Crystal  Symmetry  Theory  Result
Ti2NbNi2Zn2  R-3m  r2SCAN  formation energy per atom -0.21 eV/atom
LaZrAl4  F-43m  r2SCAN  wavelength of the dip in R(λ) 520 nm; reflectance R(λ_dip) 57 %
Sc₈AsP₃Te₃  R3̄m, rhombohedral  r2SCAN  average Bader charge of Sc 1.53 e; average Bader charge of As -1.80 e; average Bader charge of P -2.08 e; average Bader charge of Te -1.40 e
C11H14ClNOS  P21  r2SCAN+rVV10 shifted to the HSE06 gap  n at 589 nm along the indicatrix axis 37° from the crystallographic c axis 1.64; refractive index at 589 nm for light polarized along b 1.75; n (λ = 589 nm, E at 49° to a) 2.16